| Crystal | Space group | Theory | Volume [Å³/atom] |
|---|---|---|---|
| C29H28O4 | I-4, no. 82 | r2SCAN+rVV10 | 10 |
| Hf4CoCuP2 | Pm, no. 6 | DFT-r2SCAN | 16 |